Crystal & Symmetry & Functional & Log moment slope with log volume & Hydrostatic bulk modulus [GPa] \\
\hline
tetragonal Hf$_{5}$Fe$_{4}$Ir & No. 123 & r²SCAN & 2.77 & 168 \\